Relaxed structures from a DFT study of Li on Ga's site at the threading screw (c-type) dislocation in GaN (P63mc)

They can include metastable forms and reference structures, such as a clean host or a free molecule. Learned potentials proposed many of the starting structures, and made any amorphous part.

The defect in the dipole's cell (Ga335LiN336), relaxed in r2SCAN:
672
Lattice="17.5781 -19.2567 2.5678 20.6375 19.2567 -2.5087 0 0 10.3674" pbc="T T T"
N 15.361 13.31 -1.377
N 16.958 10.54 -1.333
N 23.308 10.565 -1.306
N 24.891 13.33 -1.294
N 20.133 10.553 -1.242
N 18.535 13.315 -1.183
N 21.714 13.325 -1.16
N 23.286 16.093 -0.99
Ga 13.75 8.695 -0.913
Ga 26.519 8.729 -0.895
N 20.106 16.084 -0.942
Ga 15.337 11.456 -0.792
Ga 15.348 5.947 -0.657
Ga 24.924 5.985 -0.688
Ga 16.94 8.704 -0.681
Ga 23.327 8.727 -0.672
Ga 24.922 11.476 -0.736
Ga 20.136 8.714 -0.599
Ga 18.531 11.459 -0.615
Ga 21.726 11.47 -0.598
Ga 16.924 14.205 -0.563
Ga 18.546 5.961 -0.51
Ga 21.741 5.968 -0.518
Ga 20.12 14.211 -0.456
Ga 23.316 14.221 -0.51
Ga 23.357 3.22 -0.355
N 4.248 3.238 -0.251
Ga 16.963 3.21 -0.328
Ga 20.16 3.218 -0.282
Ga 18.508 16.952 -0.233
Ga 21.699 16.963 -0.223
Ga 12.203 0.46 0.019
Ga 15.394 0.465 -0.01
Ga 18.586 0.467 0.001
Ga 21.777 0.475 0.008
Ga 24.995 0.458 -0.022
N 32.806 3.205 0.012
N 7.496 3.227 0.058
N 9.265 0.386 0.234
Ga 2.632 2.287 0.232
Ga 23.397 -2.268 0.379
Ga 5.828 2.284 0.353
Ga 34.456 2.264 0.387
N 28.217 -3.247 0.498
Ga 13.829 -2.283 0.479
N 9.054 5.948 0.503
N 31.228 5.962 0.473
Ga 26.571 -2.226 0.598
Ga 31.244 2.217 0.648
N 29.587 3.186 0.655
N 10.621 8.704 0.699
N 29.656 8.73 0.729
Ga 24.979 -5.023 0.784
N 8.947 -3.144 0.773
N 10.742 3.212 0.807
Ga 32.866 5.014 0.845
N 7.427 -5.923 0.915
Ga 12.245 -5.022 0.905
Ga 10.635 -2.244 0.935
Ga 9.053 2.383 0.871
Ga 7.395 5.029 0.873
N 28.068 5.961 0.917
N 12.224 5.944 0.973
N 13.792 8.701 1.043
Ga 10.65 -7.768 1.137
Ga 26.561 -7.797 1.084
N 26.485 8.73 1.06
Ga 28.127 -5.036 1.202
N 31.344 -3.159 1.182
N 29.33 -0.315 1.244
Ga 8.987 7.777 1.151
N 15.378 11.461 1.163
N 24.896 11.496 1.219
N 5.81 -3.164 1.313
N 26.51 3.164 1.319
Ga 29.706 5.005 1.304
N 15.375 5.922 1.3
N 24.905 5.954 1.267
N 16.96 8.696 1.274
N 23.312 8.721 1.282
N 18.546 11.468 1.339
Ga 9.062 -4.984 1.359
N 13.805 3.136 1.438
Ga 10.585 5.022 1.391
N 18.554 5.935 1.445
N 21.734 5.945 1.437
N 20.137 8.708 1.355
N 21.72 11.481 1.356
N 16.963 14.229 1.392
N 23.302 14.252 1.445
Ga 7.475 -7.769 1.493
Ga 29.735 -7.799 1.454
N 34.504 -3.172 1.532
Ga 29.654 -2.26 1.528
Ga 12.164 7.785 1.539
Ga 28.114 7.797 1.535
N 20.128 14.237 1.498
N 16.978 3.165 1.629
N 23.343 3.175 1.602
Ga 31.304 -5.036 1.699
N 7.163 -0.371 1.661
N 20.162 3.176 1.674
Ga 13.751 10.539 1.654
Ga 26.52 10.564 1.709
N 18.533 16.993 1.722
N 21.705 17 1.732
Ga 5.873 -5.031 1.781
N 4.163 -0.392 1.805
N 28.184 0.304 1.812
Ga 28.12 2.228 1.821
Ga 26.532 5.041 1.793
Ga 15.346 7.783 1.842
Ga 24.93 7.806 1.838
Ga 7.395 -2.254 1.886
N 1.021 -0.411 1.855
N 32.896 -0.399 1.869
N 36.07 -0.416 1.925
N 15.42 0.393 1.947
N 24.993 0.388 1.948
Ga 13.755 5.026 1.869
Ga 16.94 10.535 1.896
Ga 23.33 10.558 1.923
Ga 15.345 13.278 1.852
Ga 24.925 13.317 1.933
N 12.255 0.288 1.975
N 18.598 0.415 1.958
N 21.786 0.418 1.966
Ga 18.543 7.792 1.996
Ga 21.738 7.801 1.996
Ga 20.135 10.546 1.988
Ga 18.532 13.288 2.047
Ga 12.235 2.217 2.054
Ga 16.954 5.04 2.096
Ga 23.343 5.049 2.072
Ga 21.727 13.302 2.069
Ga 4.246 -2.281 2.187
Ga 32.885 -2.312 2.169
N 2.618 2.349 2.188
Ga 20.15 5.048 2.158
Ga 23.317 16.056 2.236
N 15.395 -16.032 2.307
N 18.608 -16.025 2.251
N 17.02 -2.338 2.276
N 20.213 -2.329 2.259
N 23.415 -2.332 2.34
Ga 8.807 0.342 2.308
Ga 15.388 2.286 2.316
Ga 24.951 2.29 2.254
N 34.443 2.335 2.348
N 5.805 2.378 2.302
Ga 20.119 16.04 2.285
N 13.839 -2.362 2.431
Ga 18.572 2.297 2.393
Ga 21.763 2.302 2.387
N 17 -13.292 2.502
N 20.212 -13.287 2.51
N 18.615 -5.073 2.483
N 21.814 -5.068 2.533
N 18.608 -10.551 2.605
N 17.011 -7.815 2.628
N 20.213 -7.81 2.616
N 15.42 -5.081 2.582
N 26.641 -2.373 2.594
Ga 2.601 0.46 2.59
Ga 5.717 0.472 2.583
N 31.226 2.352 2.645
N 13.788 -13.294 2.653
N 23.426 -13.292 2.691
N 15.402 -10.555 2.682
N 21.816 -10.55 2.684
N 25.01 -5.062 2.741
Ga 17.014 -0.454 2.697
Ga 26.591 -0.468 2.736
Ga 20.195 -0.447 2.698
Ga 23.387 -0.438 2.721
Ga 34.502 0.44 2.694
Ga 31.437 0.493 2.73
Ga 37.659 0.451 2.67
Ga 17.014 -16.975 2.803
N 13.812 -7.816 2.792
N 23.414 -7.807 2.756
Ga 13.851 -0.46 2.751
N 8.966 2.269 2.827
N 7.423 5.058 2.826
N 32.84 5.063 2.802
N 25.018 -10.553 2.918
N 12.199 -10.539 2.907
N 12.232 -5.091 2.857
N 10.68 -2.422 2.895
N 26.606 -7.796 3.042
Ga 18.621 -3.202 2.976
Ga 21.807 -3.192 3.012
Ga 4.203 3.211 2.975
Ga 15.416 -14.228 3.124
Ga 18.607 -14.222 3.059
Ga 21.794 -14.222 3.147
N 10.609 -7.771 3.094
Ga 15.448 -3.21 3.064
Ga 10.72 -0.536 3.105
N 9.033 7.765 3.109
Ga 17.016 -11.472 3.235
Ga 20.202 -11.468 3.239
Ga 17.029 -5.962 3.201
Ga 20.211 -5.953 3.181
N 28.207 -5.04 3.165
Ga 24.998 -3.179 3.187
Ga 32.866 3.186 3.218
Ga 15.43 -8.721 3.339
Ga 18.614 -8.714 3.255
Ga 21.798 -8.71 3.323
Ga 23.391 -5.948 3.311
N 9.008 -4.992 3.32
Ga 7.379 3.178 3.271
N 29.632 5.022 3.265
Ga 13.826 -11.472 3.384
Ga 23.386 -11.469 3.403
N 29.784 -7.792 3.411
Ga 13.854 -5.974 3.381
Ga 12.304 -3.241 3.361
N 10.629 4.97 3.353
Ga 24.976 -8.712 3.54
N 7.431 -7.755 3.45
N 29.89 -2.319 3.466
N 12.205 7.753 3.497
N 28.067 7.794 3.492
Ga 12.238 -8.705 3.566
Ga 26.558 -5.946 3.613
N 13.787 10.532 3.61
Ga 10.648 -11.471 3.676
Ga 10.655 -5.934 3.722
N 5.841 -4.981 3.74
N 31.386 -5.041 3.655
Ga 28.17 -3.197 3.713
N 26.458 5.044 3.749
Ga 8.981 5.924 3.727
Ga 31.283 5.94 3.695
N 26.485 10.565 3.665
N 7.426 -2.173 3.845
N 27.935 2.242 3.787
N 13.799 4.985 3.826
N 15.376 7.766 3.797
N 24.893 7.805 3.793
N 15.359 13.319 3.806
Ga 9.062 -8.696 3.896
Ga 28.149 -8.715 3.874
Ga 29.605 3.202 3.87
N 18.549 7.783 3.95
N 21.722 7.794 3.95
Ga 10.573 8.698 3.926
N 16.956 10.544 3.85
N 20.131 10.555 3.942
N 23.307 10.565 3.877
N 24.89 13.33 3.89
Ga 29.733 -5.964 4.048
Ga 9.079 -3.166 3.977
N 12.245 2.176 3.998
Ga 10.569 3.137 4
N 23.306 5.033 4.027
Ga 29.7 8.718 3.956
N 18.532 13.32 4.002
N 21.712 13.327 4.024
Ga 7.476 -5.931 4.142
N 32.965 -2.268 4.124
N 4.249 -2.234 4.143
N 16.969 5.012 4.051
N 20.14 5.026 4.111
Ga 28.101 5.969 4.147
N 24.866 2.263 4.209
Ga 12.156 5.931 4.2
N 20.102 16.087 4.242
N 23.285 16.094 4.194
N 15.387 2.246 4.27
N 18.563 2.263 4.347
N 21.729 2.27 4.341
Ga 13.749 8.7 4.271
Ga 26.519 8.727 4.288
Ga 31.336 -3.258 4.413
Ga 15.335 11.462 4.391
Ga 24.922 11.476 4.448
Ga 5.893 -3.177 4.538
Ga 29.81 -0.718 4.493
N 2.642 0.499 4.543
N 5.847 0.533 4.516
Ga 26.477 3.26 4.543
Ga 15.347 5.949 4.526
Ga 24.918 5.987 4.494
Ga 16.938 8.707 4.502
Ga 23.326 8.727 4.511
N 34.503 0.485 4.648
N 37.672 0.49 4.624
Ga 20.134 8.717 4.585
Ga 18.529 11.462 4.569
Ga 21.726 11.471 4.586
Ga 16.92 14.214 4.623
N 13.781 -0.509 4.707
N 16.984 -0.492 4.652
N 20.168 -0.485 4.653
N 23.328 -0.486 4.677
N 26.43 -0.492 4.701
N 31.34 0.396 4.673
Ga 13.748 3.198 4.66
Ga 18.543 5.963 4.673
Ga 21.735 5.974 4.666
Ga 20.118 14.214 4.728
Ga 23.316 14.221 4.674
N 17.004 -16.92 4.761
Ga 34.51 -3.233 4.758
Ga 23.329 3.232 4.83
N 18.604 -3.228 4.931
Ga 7.507 -0.405 4.9
Ga 27.987 0.558 4.914
N 4.249 3.238 4.933
Ga 16.959 3.211 4.855
Ga 20.149 3.221 4.902
N 18.603 -14.177 5.014
N 15.396 -3.233 5.021
N 21.81 -3.226 4.969
Ga 4.257 -0.451 5.039
Ga 18.503 16.958 4.952
Ga 21.696 16.963 4.961
N 15.402 -14.184 5.08
N 21.802 -14.168 5.1
N 20.215 -5.966 5.135
Ga 1.057 -0.463 5.085
Ga 32.937 -0.518 5.114
N 10.467 -0.407 5.086
N 17.005 -11.445 5.189
N 20.209 -11.44 5.192
N 18.611 -8.705 5.208
N 17.007 -5.969 5.156
N 25.024 -3.219 5.15
Ga 36.093 -0.477 5.157
Ga 12.201 0.46 5.203
Ga 15.391 0.465 5.174
Ga 18.577 0.468 5.186
Ga 21.752 0.477 5.194
Ga 24.899 0.499 5.172
N 7.496 3.227 5.242
N 32.82 3.221 5.179
N 13.801 -11.449 5.339
N 15.404 -8.708 5.293
N 21.817 -8.706 5.277
N 13.797 -5.964 5.337
N 23.423 -5.966 5.268
N 12.169 -3.206 5.325
N 23.412 -11.451 5.357
N 9.265 0.385 5.417
Ga 2.633 2.287 5.416
Ga 15.417 -16.06 5.533
Ga 18.602 -16.051 5.479
N 12.198 -8.703 5.523
N 25.019 -8.718 5.496
Ga 17.012 -2.285 5.505
Ga 20.201 -2.28 5.487
Ga 5.829 2.284 5.536
N 10.606 -11.467 5.633
N 26.623 -5.956 5.571
Ga 23.388 -2.266 5.566
Ga 34.464 2.268 5.573
Ga 17.011 -13.303 5.73
Ga 20.195 -13.297 5.739
N 10.59 -5.934 5.682
Ga 18.614 -5.036 5.713
N 28.265 -3.159 5.677
Ga 13.828 -2.284 5.663
N 9.054 5.947 5.686
N 31.231 5.967 5.653
Ga 18.608 -10.545 5.835
N 28.199 -8.728 5.831
Ga 20.206 -7.788 5.845
Ga 15.428 -5.039 5.812
Ga 21.801 -5.03 5.762
Ga 26.563 -2.229 5.814
N 29.574 3.219 5.81
Ga 13.826 -13.307 5.876
Ga 23.378 -13.303 5.917
Ga 15.422 -10.549 5.911
Ga 21.794 -10.544 5.913
N 9.019 -8.7 5.852
Ga 17.019 -7.792 5.858
Ga 31.266 2.327 5.876
N 10.62 8.703 5.882
N 29.655 8.732 5.912
Ga 13.833 -7.792 6.022
Ga 23.391 -7.786 5.985
N 29.786 -5.951 6.002
Ga 24.98 -5.014 5.971
N 8.947 -3.145 5.957
N 10.741 3.212 5.991
Ga 32.876 5.032 6.034
Ga 24.98 -10.555 6.145
Ga 12.236 -10.547 6.132
N 7.427 -5.925 6.099
Ga 12.244 -5.023 6.088
Ga 10.635 -2.245 6.119
Ga 9.053 2.383 6.055
Ga 7.395 5.029 6.056
N 28.059 5.969 6.101
N 12.224 5.944 6.157
N 13.792 8.7 6.227
N 26.482 8.734 6.243
Ga 10.649 -7.771 6.32
Ga 26.567 -7.782 6.267
Ga 8.986 7.776 6.335
N 15.38 11.456 6.345
Ga 28.146 -4.99 6.375
N 31.323 -3.129 6.372
N 24.895 5.965 6.449
N 24.895 11.498 6.403
Ga 9.061 -4.985 6.543
N 5.81 -3.164 6.497
N 26.46 3.198 6.484
Ga 29.706 5.035 6.492
N 15.374 5.921 6.483
N 16.961 8.694 6.457
N 20.136 8.709 6.539
N 23.308 8.726 6.465
N 18.546 11.469 6.523
N 21.719 11.483 6.54
Ga 29.734 -7.788 6.638
N 13.804 3.136 6.621
Ga 10.585 5.022 6.575
N 18.553 5.935 6.629
N 21.73 5.947 6.621
N 16.962 14.231 6.576
N 23.302 14.253 6.629
Ga 7.475 -7.771 6.676
N 34.495 -3.161 6.716
Ga 12.164 7.785 6.723
Ga 28.111 7.805 6.72
N 20.128 14.239 6.681
N 7.162 -0.372 6.845
N 16.977 3.165 6.813
N 23.334 3.179 6.788
Ga 13.751 10.537 6.837
Ga 31.303 -5.021 6.88
Ga 29.691 -2.16 6.85
N 28.171 0.4 6.93
N 20.158 3.177 6.858
Ga 26.519 10.567 6.894
N 18.534 16.994 6.905
N 21.705 17.001 6.916
Ga 5.873 -5.032 6.965
N 1.016 -0.41 7.04
N 4.161 -0.392 6.989
Ga 28.094 2.348 7.018
Ga 26.517 5.063 6.988
Ga 15.346 7.782 7.025
Ga 24.925 7.814 7.024
Ga 15.35 13.27 7.035
Ga 7.395 -2.254 7.07
N 32.847 -0.366 7.072
N 36.053 -0.409 7.114
N 15.419 0.393 7.13
N 18.597 0.416 7.143
N 24.993 0.403 7.137
Ga 13.755 5.026 7.052
Ga 16.942 10.533 7.08
Ga 23.328 10.561 7.107
Ga 24.924 13.318 7.117
N 12.254 0.288 7.159
N 21.786 0.419 7.152
Ga 12.235 2.217 7.238
Ga 18.542 7.792 7.18
Ga 21.737 7.803 7.181
Ga 20.134 10.547 7.172
Ga 18.532 13.289 7.23
Ga 16.953 5.04 7.28
Ga 20.148 5.049 7.342
Ga 23.339 5.054 7.259
Ga 21.726 13.303 7.253
N 18.61 -16.024 7.435
Ga 4.245 -2.281 7.37
N 20.213 -2.329 7.443
Ga 32.879 -2.287 7.36
N 29.394 -0.221 7.418
N 2.619 2.349 7.372
Ga 23.317 16.057 7.42
N 15.399 -16.029 7.49
N 17.02 -2.338 7.46
N 23.417 -2.327 7.524
Ga 8.806 0.341 7.492
Ga 15.387 2.286 7.5
Ga 24.944 2.304 7.456
N 34.446 2.346 7.531
N 5.805 2.377 7.486
Ga 20.119 16.042 7.469
N 13.839 -2.362 7.615
Ga 18.571 2.297 7.578
Ga 21.759 2.304 7.573
N 17.002 -13.29 7.685
N 20.213 -13.287 7.693
N 18.615 -5.072 7.667
N 21.814 -5.066 7.717
N 13.793 -13.29 7.833
N 18.609 -10.55 7.788
N 17.011 -7.814 7.811
N 20.214 -7.809 7.799
N 15.42 -5.081 7.765
N 26.65 -2.345 7.774
Ga 2.598 0.46 7.774
Ga 5.716 0.472 7.767
N 31.246 2.436 7.826
N 23.426 -13.292 7.875
N 15.404 -10.553 7.865
N 21.816 -10.549 7.867
N 23.415 -7.804 7.94
N 25.012 -5.054 7.925
Ga 13.851 -0.46 7.935
Ga 17.014 -0.454 7.881
Ga 20.196 -0.447 7.884
Ga 23.393 -0.433 7.913
Ga 34.467 0.449 7.879
Ga 37.65 0.453 7.854
Ga 31.301 0.55 7.885
Ga 17.017 -16.974 7.987
N 13.813 -7.816 7.975
N 12.232 -5.091 8.041
Ga 26.606 -0.414 8.003
N 8.966 2.268 8.011
N 7.423 5.057 8.01
N 32.855 5.082 7.989
N 25.017 -10.554 8.101
N 12.2 -10.537 8.089
N 10.68 -2.422 8.079
Ga 18.608 -14.222 8.243
N 26.603 -7.8 8.222
Ga 15.448 -3.21 8.248
Ga 18.621 -3.202 8.159
Ga 21.809 -3.19 8.197
Ga 4.203 3.21 8.159
Ga 15.419 -14.225 8.308
Ga 21.794 -14.222 8.33
N 10.608 -7.771 8.277
N 28.204 -5.056 8.332
Ga 10.72 -0.536 8.289
N 9.032 7.762 8.293
Ga 17.017 -11.471 8.419
Ga 20.203 -11.467 8.423
Ga 18.615 -8.713 8.438
Ga 17.03 -5.961 8.385
Ga 20.211 -5.952 8.365
Ga 25.006 -3.165 8.375
Ga 32.883 3.205 8.42
N 29.654 5.067 8.448
Ga 15.431 -8.719 8.522
Ga 21.798 -8.709 8.506
Ga 23.393 -5.944 8.496
N 9.008 -4.991 8.504
Ga 12.304 -3.24 8.545
Ga 7.379 3.176 8.454
N 10.63 4.969 8.537
Ga 13.828 -11.467 8.568
Ga 23.385 -11.47 8.586
N 7.431 -7.753 8.634
N 29.783 -7.794 8.595
Ga 13.855 -5.973 8.564
Ga 12.239 -8.703 8.749
Ga 24.975 -8.714 8.723
N 12.206 7.749 8.681
N 28.068 7.805 8.676
Ga 26.555 -5.953 8.792
N 31.393 -5.056 8.832
N 29.883 -2.376 8.795
N 13.789 10.526 8.793
N 26.485 10.568 8.849
Ga 10.65 -11.463 8.859
Ga 10.655 -5.933 8.906
N 5.84 -4.98 8.923
Ga 28.158 -3.235 8.918
N 28.014 2.33 8.903
N 26.463 5.056 8.939
Ga 8.981 5.921 8.911
Ga 31.298 5.962 8.881
N 7.426 -2.173 9.029
N 13.8 4.984 9.01
N 15.377 7.763 8.981
N 24.893 7.807 8.978
Ga 9.061 -8.694 9.079
Ga 28.148 -8.716 9.058
Ga 29.631 3.243 9.06
N 18.551 7.781 9.134
N 21.725 7.791 9.134
Ga 10.573 8.693 9.109
Ga 29.702 8.724 9.14
Ga 29.736 -5.966 9.231
Ga 9.079 -3.165 9.161
N 12.247 2.175 9.182
Ga 10.57 3.136 9.184
N 16.971 5.01 9.235
N 23.313 5.028 9.212
Ga 7.475 -5.93 9.326
N 32.967 -2.263 9.308
N 4.249 -2.234 9.326
N 20.144 5.024 9.296
Ga 28.108 5.978 9.328
N 24.913 2.261 9.407
Ga 12.157 5.928 9.384
N 15.39 2.246 9.454
N 18.569 2.263 9.532
N 21.745 2.269 9.526
Ga 31.361 -3.284 9.615
Ga 29.686 -0.61 9.584
Ga 5.893 -3.177 9.721
N 2.64 0.499 9.726
N 5.847 0.533 9.7
Ga 26.551 3.246 9.714
N 16.989 -0.49 9.836
N 20.182 -0.482 9.838
N 31.307 0.444 9.825
N 34.483 0.483 9.832
N 37.665 0.49 9.808
Ga 13.75 3.197 9.844
N 17.005 -16.918 9.944
Ga 34.511 -3.228 9.941
N 13.783 -0.508 9.891
N 23.364 -0.48 9.866
N 26.542 -0.536 9.911
N 18.607 -3.226 10.115
Ga 7.507 -0.404 10.084
N 18.605 -14.177 10.197
N 15.398 -3.231 10.204
N 21.813 -3.224 10.153
Ga 4.255 -0.451 10.222
Li 27.838 0.785 10.232
N 15.407 -14.181 10.263
N 21.802 -14.17 10.284
N 17.009 -5.967 10.339
N 20.215 -5.965 10.319
N 25.021 -3.234 10.334
Ga 1.052 -0.462 10.267
Ga 32.885 -0.503 10.263
Ga 36.079 -0.475 10.333
N 10.468 -0.406 10.27
N 17.007 -11.443 10.373
N 20.209 -11.441 10.376
N 18.611 -8.705 10.392
N 23.411 -11.454 10.54
N 13.807 -11.441 10.523
N 15.406 -8.704 10.477
N 21.815 -8.708 10.46
N 13.799 -5.961 10.52
N 23.42 -5.971 10.452
N 12.17 -3.205 10.509
Ga 15.42 -16.058 10.717
Ga 18.603 -16.051 10.663
N 12.201 -8.696 10.706
N 25.013 -8.727 10.679
Ga 17.015 -2.284 10.688
Ga 20.205 -2.279 10.67
N 10.614 -11.45 10.816
N 26.611 -5.982 10.751
Ga 17.014 -13.302 10.914
Ga 20.195 -13.297 10.922
N 10.591 -5.932 10.866
Ga 18.615 -5.034 10.896
Ga 21.802 -5.029 10.945
Ga 18.609 -10.545 11.018
N 9.02 -8.695 11.036
N 28.197 -8.735 11.015
Ga 17.021 -7.79 11.042
Ga 20.206 -7.788 11.029
Ga 15.429 -5.037 10.995
Ga 13.836 -13.297 11.063
Ga 23.378 -13.305 11.101
Ga 15.426 -10.545 11.095
Ga 21.794 -10.545 11.096
Ga 13.835 -7.788 11.206
Ga 23.39 -7.79 11.168
N 29.785 -5.966 11.188
Ga 24.978 -10.56 11.329
Ga 12.242 -10.538 11.317
